Calculated properties

the reaction Ru(CH2CHCHCH2)(PhEt)* → Ru(CH2CHCHCH)(PhEt)* + H* on Ru(10-15) precovered with 5.9 CO per nm², 1.69 nm² cell, PhEt: ethylbenzene
functional: r²SCAN+rVV10//rev-vdW-DF2
remark: the same calculation in rev-vdW-DF2 missed its lab check on clean surfaces' barriers; any barrier to entering the layer is left out
transition-state energy referenced to the vapor-phase reactant: -3.95 eV

loss of one O atom from adsorbed HCOOH to the Mo(110) surface, leaving CHOH* and O*, at a CO precoverage of 10.7 per nm², surface cell area 1.12 nm²
functional: optB88-vdW//rev-vdW-DF2
remark: the same calculation in rev-vdW-DF2 missed its lab check on clean surfaces' barriers; any barrier to entering the layer is left out
transition-state energy referenced to the vapor-phase reactant: 0.15 eV

IrCl(CO)3* → Ir(CO)3* + Cl* step on IrSi(011) with Si termination, axes b < a < c, and 10.2 H per nm² preadsorbed, surface cell area 1.57 nm²
functional: RPBE//rev-vdW-DF2
remark: the layer rearranges into a higher form than its reference, and a lower one may exist; any barrier to entering the layer is left out
transition-state energy referenced to the vapor-phase reactant: 0.29 eV

RuF5(ads) → RuF4(ads) + F(ads) on Al-terminated RuAl(100) at an F precoverage of 11.2 nm⁻², surface cell area 1.07 nm²
functional: r²SCAN+rVV10//rev-vdW-DF2
remark: the same calculation in rev-vdW-DF2 missed its lab check on clean surfaces' barriers; the surface itself rearranges; the layer rearranges into a higher form than its reference, and a lower one may exist; any barrier to entering the layer is left out
transition-state energy referenced to the vapor-phase reactant: -5.33 eV

reaction chd* → cyclo[CH2CHCHCHCHCH]* + H* on Rh(111) precovered with 1.9 (MeCp) per nm², 1.57 nm² cell, chd: 1,3-cyclohexadiene
functional: rev-vdW-DF2
remark: this method missed its lab check on clean surfaces' barriers; any barrier to entering the layer is left out; the saddle is mainly another motion than the bond's breaking
transition-state energy referenced to the vapor-phase reactant: -1.77 eV

elementary reaction Ti(CH3)Cl3* → Ti(CH3)Cl2* + Cl* on the Si-terminated (111) surface of C54-phase TiSi2 at a preadsorbed H coverage of 17.6 nm⁻², surface cell area 1.36 nm²
functional: optB88-vdW//rev-vdW-DF2
remark: the same calculation in rev-vdW-DF2 missed its lab check on clean surfaces' barriers; the layer has a lower arrangement that the search missed; the barrier may be far too high, as the path may not begin at the reactant's lowest pose; the saddle has no imaginary mode on a rigid slab; the surface itself rearranges; the search may have missed a lower arrangement of the layer; may include a further rebuilding of the surface
transition-state energy referenced to the vapor-phase reactant: 0.26 eV
ΔE_TS relative to the clean surface (gas-phase reference for both): 0.60 eV

Si3H8(ads) → SiH3SiH2(ads) + SiH3(ads) on the Si-terminated (10-12) surface of NbSi2 at a CH3O precoverage of 7.8 nm⁻², surface cell area 1.53 nm²
functional: optB88-vdW//rev-vdW-DF2
remark: the same calculation in rev-vdW-DF2 missed its lab check on clean surfaces' barriers; the surface itself rearranges; only an estimate, as no saddle converged
transition-state energy referenced to the vapor-phase reactant: 2.06 eV

dissociation of adsorbed O2 into 2 adsorbed O on Ir(211) precovered with 1.6 hexafluoroacetylacetonate per nm², 1.82 nm² cell, hfac: hexafluoroacetylacetonate
functional: rev-vdW-DF2
remark: this method missed its lab check on clean surfaces' barriers; any barrier to entering the layer is left out
transition-state energy referenced to the vapor-phase reactant: -2.79 eV

the reaction MoO2Br2* → MoO2Br* + Br* on Si-terminated tetragonal MoSi2(112) precovered with 6.5 CH3 per nm², 1.24 nm² cell
functional: r²SCAN+rVV10//rev-vdW-DF2
remark: the same calculation in rev-vdW-DF2 missed its lab check on clean surfaces' barriers; the layer has a lower arrangement that the search missed; the saddle has no imaginary mode on a rigid slab; the surface itself rearranges; the layer rearranges into a higher form than its reference, and a lower one may exist; may include a further rebuilding of the surface
transition-state energy referenced to the vapor-phase reactant: -1.39 eV
ΔE_TS relative to the clean surface (gas-phase reference for both): 2.02 eV

reaction Al(N(CH3)2)3* → Al(N(CH3)2)2* + N(CH3)2* on Al-terminated θ-CuAl2(001) precovered with 8.2 Cl per nm², surface cell area 1.83 nm²
functional: RPBE//rev-vdW-DF2
remark: the surface itself rearranges; the layer rearranges into a higher form than its reference, and a lower one may exist; getting through the layer probably has a higher barrier; only an estimate, as no saddle converged
transition-state energy referenced to the vapor-phase reactant: 3.54 eV